| compound | symmetry | theory | result |
|---|---|---|---|
| Na3Ac3US8 | R-3m | r²SCAN+rVV10 shifted to the HSE06 gap | ordinary index no at 589 nm (E ⊥ c) 2.18; refractive index n in the crystallographic c direction at λ = 589 nm 2.01 |
| K3YNp2Te6 | C2/m, No. 12 | r²SCAN+rVV10 shifted to the HSE06 gap | index of refraction at 589 nm almost perpendicular to the ab-plane 2.63; refractive index at 589 nm in a direction 30° from the a axis 2.98; index of refraction at 30° to the b-axis for a wavelength of 589 nm 3.64 |
| C20H22Cl2CuN2O2 | P-1, No. 2 | r²SCAN+rVV10 shifted to the HSE06 gap | refractive index at 589 nm in a direction 32° from the a axis 1.56; index of refraction at 61° to the b-axis for a wavelength of 589 nm 1.89; refractive index at 589 nm at 25° to the c axis 2.11 |
| CaAt2 (calcium astatide) | P-3m1, No. 164 | r²SCAN+rVV10 shifted to the HSE06 gap | ordinary index no at 589 nm (E ⊥ c) 2.20; refractive index n in the crystallographic c direction at λ = 589 nm 2.19 |
| SrYAgS3 | C2/m | r²SCAN shifted to the HSE06 gap | refractive index at 589 nm in a direction 5° from the a axis 2.53; index of refraction at 589 nm almost perpendicular to the ab-plane 2.58; index of refraction for b-polarized light (589 nm) 2.59 |
| Cs2Li2SnCl6 | C2/m, No. 12 | r²SCAN+rVV10 shifted to the HSE06 gap | refractive index at 589 nm in a direction 6° from the a axis 1.77; index of refraction for b-polarized light (589 nm) 1.78; index of refraction at 589 nm almost perpendicular to the ab-plane 1.81 |
| CaGd2O4 | Cmcm | r²SCAN shifted to the HSE06 gap | na(589 nm) 2.04; index of refraction for b-polarized light (589 nm) 2.02; refractive index n in the crystallographic c direction at λ = 589 nm 1.96 |
| MgScInCl6 | P-31c, No. 163 | r²SCAN+rVV10 shifted to the HSE06 gap | ordinary index no at 589 nm (E ⊥ c) 1.89; refractive index n in the crystallographic c direction at λ = 589 nm 1.92 |
| CaNi2O4 | C2/m | r²SCAN+U shifted to the HSE06 gap | refractive index at 589 nm at 25° to the c axis 2.58; index of refraction for b-polarized light (589 nm) 2.78; refractive index at 589 nm in a direction 13° from the a axis 2.91 |
| Ge3Te2Se | Pmmn, No. 59 | r²SCAN+rVV10 shifted to the HSE06 gap | na(589 nm) 4.05; index of refraction for b-polarized light (589 nm) 3.86; refractive index n in the crystallographic c direction at λ = 589 nm 4.93 |
| C8H4O8Pb2 | P-1 | r²SCAN+rVV10 shifted to the HSE06 gap | refractive index at 589 nm in a direction 40° from the a axis 1.87; refractive index at 589 nm at 42° to the c axis 1.90; index of refraction at 24° to the b-axis for a wavelength of 589 nm 1.97 |
| SrHfTeO6 | P-31c | r²SCAN shifted to the HSE06 gap | ordinary index no at 589 nm (E ⊥ c) 1.87; refractive index n in the crystallographic c direction at λ = 589 nm 1.78 |